Simulation summary

Compound	Symmetry	Case	Method	Remark	Result
diamond cubic Si	Fd-3m, cubic	Nb_i center, net spin 2 μB at charge +1 and 1 μB at charge 0	DFT (r2SCAN)	such energies were too low in their lab check	Eem for electron capture at q = +1 (vertical, if radiative) 0.38 eV; vertical photoionization energy for electron emission from charge state 0 0.52 eV; classical (Franck-Condon) emission energy for radiative hole capture at charge 0 0.26 eV; vertical optical ionization energy, hole to the valence band, initial charge state +1 0.39 eV
wurtzite GaN	P63mc	F on N's site next to a vacancy of Ga, net spin 1 μB at charge 0 and 0 μB at charge -1	DD-r2SCAN	such values missed their lab check	Eem for electron capture at q = 0 (vertical, if radiative) 1.18 eV; vertical photoionization energy for electron emission from charge state -1 2.47 eV; classical (Franck-Condon) emission energy for radiative hole capture at charge -1 1.22 eV; vertical optical ionization energy, hole to the valence band, initial charge state 0 2.51 eV